Calculated properties

At the r2SCAN+U level, 8H-BaMnO3 (P63/mmc) shows an electrons per atom (filled shells, Ba 5p) of 5.9, a band centre from the valence band top (filled shells, Ba 5p) of -10.42 eV, an electrons per atom (filled shells, Mn 3d) of 4.8, a band centre from the valence band top (filled shells, Mn 3d) of -3.64 eV, an electrons per atom (filled shells, O 2p) of 5.1 and a band centre from the valence band top (filled shells, O 2p) of -2.18 eV.
According to r2SCAN, BaRhPuS$_3$ (Cmcm, orthorhombic) has an electrons per atom (filled shells, Ba 5p) of 6.0, a band centre from the Fermi level (filled shells, Ba 5p) of -13.35 eV, an electrons per atom (filled shells, Rh 4d) of 8.1, a band centre from the Fermi level (filled shells, Rh 4d) of -2.39 eV, an electrons per atom (filled shells, Pu 6d) of 2.5 and an electrons per atom (filled shells, Pu 5f) of 5.2.
At the r2SCAN+rVV10 level, Cs$_2$TiSe$_3$ (Cmcm, orthorhombic) shows an electrons per atom (filled shells, Cs 5p) of 6.0, a band centre from the valence band top (filled shells, Cs 5p) of -8.40 eV, an electrons per atom (filled shells, Ti 3d) of 2.7, a band centre from the valence band top (filled shells, Ti 3d) of -2.10 eV, an electrons per atom (filled shells, Se 4p) of 4.9 and a band centre from the valence band top (filled shells, Se 4p) of -1.85 eV.
At the r2SCAN+rVV10 level, C$_{11}$H$_5$N$_3$O$_4$ (P$\bar{1}$, triclinic) shows an electrons per atom (filled shells, N 2p) of 2.9 and a band centre from the valence band top (filled shells, N 2p) of -4.25 eV.
At the r2SCAN level, HfTaFeCo (F-43m) shows an electrons per atom (filled shells, Co 3d) of 7.7 and a band centre from the Fermi level (filled shells, Co 3d) of -2.65 eV.
At the r2SCAN level, AuV3N (Pm-3m) shows an electrons per atom (filled shells, V 3d) of 3.8, a band centre from the Fermi level (filled shells, V 3d) of -2.17 eV, an electrons per atom (filled shells, Au 5d) of 9.5, a band centre from the Fermi level (filled shells, Au 5d) of -5.48 eV, an electrons per atom (filled shells, N 2p) of 4.2 and a band centre from the Fermi level (filled shells, N 2p) of -6.00 eV.
According to r2SCAN, Sc$_2$Rh$_4$ZnIn (P4/mmm, tetragonal) has an electrons per atom (filled shells, In 5s) of 1.1, a band centre from the Fermi level (filled shells, In 5s) of -6.31 eV, an electrons per atom (filled shells, In 5p) of 2.2 and a band centre from the Fermi level (filled shells, In 5p) of -3.22 eV.
At the r2SCAN level, BaPdInGa (R3m, rhombohedral) shows an electrons per atom (filled shells, In 5p) of 2.3, a band centre from the Fermi level (filled shells, In 5p) of -2.37 eV, an electrons per atom (filled shells, Ga 4s) of 1.3, a band centre from the Fermi level (filled shells, Ga 4s) of -6.28 eV, an electrons per atom (filled shells, Ga 4p) of 2.4 and a band centre from the Fermi level (filled shells, Ga 4p) of -2.55 eV.
According to r2SCAN+rVV10, Rb$_2$AgICl$_4$ (C2/c, monoclinic) has an electrons per atom (filled shells, Rb 4p) of 6.0, a band centre from the valence band top (filled shells, Rb 4p) of -9.54 eV, an electrons per atom (filled shells, Ag 4d) of 9.8, a band centre from the valence band top (filled shells, Ag 4d) of -1.73 eV, an electrons per atom (filled shells, I 5p) of 4.8 and a band centre from the valence band top (filled shells, I 5p) of -1.30 eV.
At the r2SCAN level, Pd5AlP (P4/mmm) shows an electrons per atom (filled shells, Pd 4d) of 9.2, a band centre from the Fermi level (filled shells, Pd 4d) of -3.46 eV, an electrons per atom (filled shells, Al 3p) of 2.0, a band centre from the Fermi level (filled shells, Al 3p) of -4.11 eV, an electrons per atom (filled shells, P 3p) of 3.5 and a band centre from the Fermi level (filled shells, P 3p) of -5.41 eV.
At the r2SCAN level, Ti$_2$NbSb$_2$ (Cmc2$_1$, orthorhombic) shows an electrons per atom (filled shells, Ti 3d) of 3.0, a band centre from the Fermi level (filled shells, Ti 3d) of -1.79 eV, an electrons per atom (filled shells, Nb 4d) of 4.5, a band centre from the Fermi level (filled shells, Nb 4d) of -1.90 eV, an electrons per atom (filled shells, Sb 5s) of 1.5 and a band centre from the Fermi level (filled shells, Sb 5s) of -10.25 eV.
According to r2SCAN, Pt3Ga2Bi (Cmcm) has an electrons per atom (filled shells, Pt 5d) of 9.0, a band centre from the Fermi level (filled shells, Pt 5d) of -3.60 eV, an electrons per atom (filled shells, Ga 4s) of 1.3, a band centre from the Fermi level (filled shells, Ga 4s) of -6.87 eV, an electrons per atom (filled shells, Ga 4p) of 2.0 and a band centre from the Fermi level (filled shells, Ga 4p) of -3.95 eV.